First-principles data

ordered K0.5Li1.5O (Pn-3m) by RPA@r²SCAN (remark: doubtful: the cell and its end members may not have kept one structure) => formation energy referenced to the Fm-3m phases of Li2O and K2O 476.0 meV atom⁻¹